Calculated properties

compound & symmetry & theory & largest magnetic moment from the spin density integrated over an atomic sphere [μB] & ΔE (lowest non-altermagnetic order minus lowest altermagnetic order) [meV per magnetic atom] \\
\hline
GdYO$_{3}$ & Pnma & r²SCAN & 6.85 & -0.4 \\